Sc4Ru3Fe (I4/mmm) / PBEsol / elastic stiffness c13: 93.49 GPa / elastic stiffness c33: 225.0 GPa / elastic stiffness c44: 47.39 GPa / highest spin moment of any atom: 1.535 μB / Voigt-Reuss-Hill Poisson ratio ν_VRH: 0.329 / polycrystalline longitudinal sound velocity: 5.359 km s⁻¹